Calculated properties

formula	symmetry	case	theory	remark	result	observed
rhombohedral HfSi6C7	R3m, rhombohedral	-	PBE	-	m_e* 1.20 m0	-
pyrochlore yttrium hafnate	Fd-3m, cubic	-2% strain applied along the [001] axis	r2SCAN	-	calculated band gap E_g 3.7 eV	-
CuO (cupric oxide)	-	2D sheet	MS2	-	electron work function 4.7 eV	-
monoclinic ordered Hf0.25Ti0.75Si0.75Ge0.25	Pm, monoclinic	+1.2% equibiaxial strain in (010)	PET-OMAD-S (machine-learned potential)	-	total energy per atom referenced to zero strain 3.258 meV atom⁻¹; mean biaxial stress (tension positive) 2.788 GPa	-
trigonal ordered Ge0.25Si0.75	P3m1, trigonal	-	PBE	-	lowest optical-branch frequency at the BZ center (negative for an imaginary mode) 86.70 cm^-1	-
trigonal CaSc2Si2O8	P-3c1, trigonal	-	HSE06	-	calculated minimum vertical band gap 6.355 eV	-
BaSrZr2O6	P4/mmm	-	PBE0	-	calculated band gap E_g 5.5 eV	-
NbSe2 (niobium diselenide)	-	2D sheet	PBE	-	unit cell dimension a 3.482 Å; average nearest-neighbour interatomic distance 2.615 Å; z_max − z_min of the atomic positions 3.344 Å; distance from selenium to the closest atom in its first coordination shell 2.615 Å; largest Se–ligand distance in the first coordination shell 2.615 Å	-
mullite-type Bi2Al4O9	-	uniaxial ε_[010] = +2%, ε_⊥ = 0	PBE	doubtful	orientationally averaged effective hole mass (harmonic average) 2.324 m0	-
cubic Y3GaC	Pm-3m, cubic	-	PBEsol	doubtful	electronic density of states near the Fermi level (within about 0.2 eV) 0.236 states/eV per atom	-
BaSrV2S6	P-6m2	-	SevenNet-l3i5 (machine-learned potential)	without LO-TO splitting	top zone-centre optical mode 345 cm^-1	-
BP (boron phosphide)	-	2D sheet	PBE	-	IP 5.2 eV	-
hexagonal diamond silicon	P63/mmc, hexagonal	-	PET-OMat-S (machine-learned potential)	-	C44 54.64 GPa; Poisson's ratio (Voigt–Reuss–Hill average) 0.220; Vickers hardness (empirical model) 9.566 GPa; longitudinal sound velocity v_l (polycrystalline) 8.788 km/s; polycrystalline transverse sound velocity 5.267 km/s; Debye characteristic temperature from elastic data 634.7 K	Si (Fd-3m): microindentation hardness = 1150 kgf/mm², longitudinal speed of sound = 8.43 km/s (approximate, anisotropic), transverse speed of sound = 5.33 km/s; Si (phase not stated): Poisson's ratio = 0.22 (isotropic average), Debye temperature = 625 K (100 to 300 K, calorimetric, chosen to fit specific heat at 100-300 K)
tetragonal ordered Ba0.5Sr0.5HfO3	P4/mmm, tetragonal	+2% strain applied along the [110] axis	HSE06@PBE	doubtful: the cells may differ in a second way, such as a distortion that only some of them made, so their differences needn't come from the stated change	calculated minimum vertical band gap 5.572 eV	-
monoclinic ordered ZnZr0.5Ti0.5O3	C2/m, monoclinic	+2% equibiaxial strain in (001)	PBE	-	m_e* 1.26 m0	-
ordered MoSe0.5S1.5	-	2D sheet	GFN1-xTB (tight binding)	-	orientationally averaged effective hole mass (harmonic average) 1.357 m0	-